First-principles data

Within PBEsol ΔSCF on HSE06+D3(BJ) geometries, a Hf atom (bonded to 5 O at 1.99 to 2.18 Å and 1 Hf at 3.56 Å; 2.0 Å from the defect's centre; 5.1 Å into the amorphous HfO2 from the interface) at an O vacancy (charge +1; spin moment 1 μB; 3.2 Å into the amorphous HfO2 from the interface) in a stack of amorphous HfO2 on monolayer WS2 (remark: atoms' shifts narrowly missed their lab check; one small model of the interface; the frozen core made Hf's shifts 21% too large in test molecules) is found to have an initial-state part of the Hf 4f shift (relative to the same atom without the defect) of 0.49 eV and a final-state (screening) part of the Hf 4f shift (relative to the same atom without the defect) of -0.28 eV.
Within PBEsol ΔSCF on HSE06 geometries, a Hf atom (bonded to 5 O at 1.97 to 2.29 Å; 1.9 Å from the defect's centre; 1.1 Å into the monoclinic HfO2 from the interface) at an O vacancy (charge +1; spin moment 1 μB; 0.7 Å into the monoclinic HfO2 from the interface) in a stack of monoclinic HfO$_{2}$(001) film on an amorphous SiO$_{2}$ substrate (remark: atoms' shifts narrowly missed their lab check; one small model of the interface; the frozen core made Hf's shifts 21% too large in test molecules) is found to have an initial-state part of the Hf 4f shift (relative to the mean line inside the monoclinic HfO2 without the defect) of 0.54 eV and a final-state (screening) part of the Hf 4f shift (relative to the mean line inside the monoclinic HfO2 without the defect) of -0.30 eV.